Computed values

According to r²SCAN, a neutral missing Ni atom (V_Ni) (site 2 of 3) in Ni₃RhFe₄ [Pmma, No. 51] (32-atom cell) has an average DOS within approximately ±0.4 eV of the Fermi level of 0.725 states/eV per atom, an electron spin polarization in an energy window around EF of -60.60 %, a net magnetic moment of the simulation cell (spin only) of 59.11 μB and a maximum spin magnetic moment on a single atom of 3.184 μB.
At the LDA level, CrVNb₂ [C2, No. 5] shows an average DOS within approximately ±0.4 eV of the Fermi level of 1.119 states/eV per atom.
At the HSE06 level, HfZrSnN [P-6m2] shows an average DOS within approximately ±0.4 eV of the Fermi level of 0.372 states/eV per atom.
According to SG4, Pd₂CaGeSi [P4/nmm, No. 129] has an average DOS within approximately ±0.4 eV of the Fermi level of 0.510 states/eV per atom.